Calculated properties

Q: What does GGA-PBEsol give for S substituting for C in PuNiC2 in Amm2 (25% S)?
A: The a-axis length is 3.520 angstrom, the b-axis lattice constant is 4.661 angstrom, the unit-cell parameter c is 6.488 angstrom, the ⟨d_NN⟩ at the dopant site is 1.756 angstrom and the volume change per atom is 10.41 %.

Q: What does r²SCAN+D3(BJ) give for monoclinic PbCdBr2I2 in C2/m, monoclinic?
A: The a-axis length is 15.19 angstrom, the b-axis lattice constant is 4.300 angstrom and the unit-cell parameter c is 7.572 angstrom.

Q: What does r²SCAN give for V substituting for Ag in chalcopyrite AgInS2 in I-42d (1 in 8)?
A: The a-axis length is 5.913 angstrom, the unit-cell parameter c is 11.27 angstrom, the ⟨d_NN⟩ (dopant site, 4-fold coordination) is 2.417 angstrom and the volume change per atom is -0.011 %.

Q: What does r²SCAN give for Bi replacing S (BiS) in tetragonal Cd4SSeTe2 in I-42m, tetragonal (site fraction 1/4)?
A: The a-axis length is 6.301 angstrom, the unit-cell parameter c is 12.77 angstrom, the ⟨d_NN⟩ (dopant site, 4-fold coordination) is 2.837 angstrom and the volume change per atom is 2.259 %.

Q: What does r²SCAN give for tetragonal Hf3Zr2VN6 in P4mm, tetragonal (remark: not the ground state)?
A: The a-axis length is 3.195 angstrom and the unit-cell parameter c is 13.53 angstrom.

Task: estimate the r²SCAN result for Ti5V2C3 in R-3m.
Answer: a-axis length 2.985 angstrom and unit-cell parameter c 49.46 angstrom

Q: What does HSE give for Ag replacing Sr (AgSr) in orthorhombic SrTa2O6 in Pnma, orthorhombic (site fraction 1/4)?
A: The a-axis length is 11.19 angstrom, the b-axis lattice constant is 7.597 angstrom, the unit-cell parameter c is 5.567 angstrom, the ⟨d_NN⟩ (dopant site, 8-fold coordination) is 2.677 angstrom and the volume change per atom is -0.352 %.

Q: What does r²SCAN give for Co replacing Si (CoSi) (site 1 of 2) in orthorhombic FeSi2 (site fraction 1/16)?
A: The a-axis length is 9.796 angstrom, the b-axis lattice constant is 7.737 angstrom, the unit-cell parameter c is 7.804 angstrom, the ⟨d_NN⟩ (dopant site, 9-fold coordination) is 2.425 angstrom and the volume change per atom is 0.857 %.

Task: estimate the r²SCAN result for Ti replacing Al (TiAl) (4-fold site) in brownmillerite Ca2Al2O5 (site fraction 1/8).
Answer: a-axis length 14.68 angstrom, b-axis lattice constant 5.358 angstrom, unit-cell parameter c 5.235 angstrom, ⟨d_NN⟩ (dopant site, 4-fold coordination) 1.906 angstrom and volume change per atom 1.372 %

Task: estimate the GGA-PBEsol result for hexagonal MnFe6Ga in P-6m2, hexagonal (remark: doubtful).
Answer: a-axis length 4.989 angstrom and unit-cell parameter c 4.004 angstrom

Task: estimate the r²SCAN result for orthorhombic Ca8Mg2In in Imm2, orthorhombic.
Answer: a-axis length 5.508 angstrom, b-axis lattice constant 17.87 angstrom, unit-cell parameter c 8.063 angstrom, mass density 2.025 g cm⁻³, nearest-neighbor distance averaged over all atoms 3.317 angstrom and minimum interatomic distance 3.251 angstrom

Task: estimate the r²SCAN result for Ti replacing Y (TiY) in rhombohedral Y3MoO6 in R-3, rhombohedral (doped with 8.33% titanium) (remark: doubtful).
Answer: a-axis length 9.431 angstrom, unit-cell parameter c 10.80 angstrom, ⟨d_NN⟩ (dopant site, 6-fold coordination) 2.132 angstrom and volume change per atom -1.922 %

Q: What does r²SCAN give for Ni replacing Pt (NiPt) in rhombohedral PtPd2Ge4 in R-3m, rhombohedral (site fraction 1/4)?
A: The a-axis length is 3.931 angstrom, the unit-cell parameter c is 27.10 angstrom, the ⟨d_NN⟩ (dopant site, 8-fold coordination) is 2.512 angstrom and the volume change per atom is -1.345 %.

Q: What does GGA-PBEsol give for Al replacing Fe (AlFe) (site 2 of 3) in rhombohedral FeGa in R-3m, rhombohedral (site fraction 1/13)?
A: The a-axis length is 12.28 angstrom, the unit-cell parameter c is 7.608 angstrom, the ⟨d_NN⟩ (dopant site, 12-fold coordination) is 2.587 angstrom and the volume change per atom is 1.149 %.

Q: What does r²SCAN give for orthorhombic PbSn2Te3 in Immm, orthorhombic?
A: The a-axis length is 4.544 angstrom, the b-axis lattice constant is 6.426 angstrom and the unit-cell parameter c is 13.64 angstrom.

Task: estimate the GGA-PBEsol result for Fe replacing Mn (FeMn) in monoclinic Cs2MnCl4 in C2/m, monoclinic (site fraction 1/4).
Answer: a-axis length 7.127 angstrom, b-axis lattice constant 7.126 angstrom, unit-cell parameter c 9.035 angstrom, ⟨d_NN⟩ (dopant site, 6-fold coordination) 2.470 angstrom and volume change per atom -0.658 %

Task: estimate the r²SCAN result for rhombohedral YBiO3 in R3c, rhombohedral.
Answer: a-axis length 6.036 angstrom, unit-cell parameter c 14.99 angstrom and mass density 7.285 g cm⁻³

Q: What does r²SCAN give for trigonal In2AlN2As in P3m1, trigonal?
A: The a-axis length is 3.680 angstrom and the unit-cell parameter c is 9.022 angstrom.

Q: What does r²SCAN give for Y replacing Sc (YSc) in tetragonal ScRhIn5 in P4/mmm, tetragonal (site fraction 1/4)?
A: The a-axis length is 4.584 angstrom, the unit-cell parameter c is 7.345 angstrom, the ⟨d_NN⟩ (dopant site, 12-fold coordination) is 3.220 angstrom and the volume change per atom is 1.210 %.

Task: estimate the r²SCAN result for tetragonal CaLa2CSn in P4/mmm, tetragonal.
Answer: a-axis length 5.207 angstrom and unit-cell parameter c 5.054 angstrom

Q: What does GGA-PBEsol give for monoclinic HfGaF5 in C2/c, monoclinic?
A: The a-axis length is 9.403 angstrom, the b-axis lattice constant is 7.573 angstrom and the unit-cell parameter c is 8.027 angstrom.

Task: estimate the r²SCAN result for Ge substituting for Si in Hf2Cr3Si in P63/mmc (16.7% Ge).
Answer: a-axis length 4.962 angstrom, unit-cell parameter c 8.254 angstrom, ⟨d_NN⟩ (dopant site, 6-fold coordination) 2.566 angstrom and volume change per atom 0.416 %

Q: What does r²SCAN give for Ge replacing Sb (GeSb) (site 2 of 3) in trigonal Ga6P2AsSb3 in P3m1, trigonal (site fraction 1/9)?
A: The a-axis length is 4.087 angstrom, the unit-cell parameter c is 20.30 angstrom, the ⟨d_NN⟩ (dopant site, 4-fold coordination) is 2.401 angstrom and the volume change per atom is -1.849 %.

Task: estimate the r²SCAN result for Nb replacing Ti (NbTi) (13-fold site) in trigonal Ti9In3O2 in P-3m1, trigonal (site fraction 1/18).
Answer: a-axis length 5.816 angstrom, unit-cell parameter c 7.254 angstrom, ⟨d_NN⟩ at the dopant site 2.210 angstrom and volume change per atom 0.267 %

Q: What does r²SCAN give for monoclinic Ga3AlAs4 in P21, monoclinic?
A: The a-axis length is 6.963 angstrom, the b-axis lattice constant is 6.962 angstrom and the unit-cell parameter c is 6.965 angstrom.

Task: estimate the r²SCAN+rVV10 result for Se replacing Sb (SeSb) (site 1 of 2) in hexagonal GeSb4Te7 (site fraction 1/16).
Answer: a-axis length 4.248 angstrom, unit-cell parameter c 24.31 angstrom, ⟨d_NN⟩ (dopant site, 6-fold coordination) 3.398 angstrom and volume change per atom -0.294 %

Q: What does r²SCAN+D3(BJ) give for Si substituting for S in 1T-NbS2 in P-3m1 (2.78% Si)?
A: The a-axis length is 3.371 angstrom, the unit-cell parameter c is 5.799 angstrom, the ⟨d_NN⟩ (dopant site, 3-fold coordination) is 2.571 angstrom and the volume change per atom is -1.333 %.

Q: What does r²SCAN give for GaBAs2 in P3m1?
A: The a-axis length is 3.697 angstrom and the unit-cell parameter c is 18.35 angstrom.

Task: estimate the r²SCAN result for tetragonal Sc5Ag4Si in P4/mmm, tetragonal.
Answer: a-axis length 3.414 angstrom, unit-cell parameter c 16.75 angstrom, mass density 5.820 g cm⁻³, nearest-neighbor distance averaged over all atoms 2.925 angstrom and mean Si–neighbor distance (8 nearest neighbors) 2.864 angstrom

Task: estimate the HSE06+D3 result for AlB3N2P2 in Cm.
Answer: a-axis length 12.82 angstrom, b-axis lattice constant 3.040 angstrom, unit-cell parameter c 5.213 angstrom, mass density 2.486 g cm⁻³, nearest-neighbor distance averaged over all atoms 1.606 angstrom and β angle of the conventional unit cell 100.9 deg

Q: What does GGA-PBEsol give for tetragonal TiNi6Ge in P4/mmm, tetragonal?
A: The a-axis length is 3.548 angstrom and the unit-cell parameter c is 7.055 angstrom.

Task: estimate the r²SCAN result for tetragonal Ba2AgZn3In4 in P-4m2, tetragonal.
Answer: a-axis length 4.778 angstrom and unit-cell parameter c 11.36 angstrom